First-principles data

formula & theory & remark & E(substitutional P) − E(most stable P state there) [eV] & ΔE(P_Cu–V_Cu) vs. the lowest-energy P configuration there [eV] & energy difference between the P interstitial or interstitialcy and the most stable state of P there [eV] \\
\hline
P diffusing along the Σ11 (113)[1-10] STGB of fcc Cu & r²SCAN & this method missed its lab check & 0.00 & 0.76 & 0.67 \\